Calculated properties

At the RPBE//rev-vdW-DF2 level, adsorbed H2 on a molybdenum (110) surface already covered with 2.3 ethylbenzene molecules per square nanometer (1.75 nm² cell, PhEt: ethylbenzene) (remark: the same calculation in rev-vdW-DF2 missed its lab check on clean surfaces; it may split as it lands; the clean surface's cell may differ in width) shows a change in adsorption energy relative to the clean surface (positive = weaker binding) of 0.01 eV. At the RPBE//rev-vdW-DF2 level, H2 adsorbed on (10-15)-oriented ruthenium after prior adsorption of 2.4 C₅H₅ groups per nm² (1.69 nm² surface supercell) (remark: the same calculation in rev-vdW-DF2 missed its lab check on clean surfaces; it may split as it lands; the search may have missed a lower arrangement of the layer; the clean surface's cell may differ in width) shows a change in adsorption energy relative to the clean surface (positive = weaker binding) of 0.19 eV.